Compound, Symmetry, Case, Functional, Calculated direct band gap [eV]
NbRhGe, F-43m, "+1.5% uniaxial strain along [110], other dimensions held", HSE06 hybrid DFT, 1.675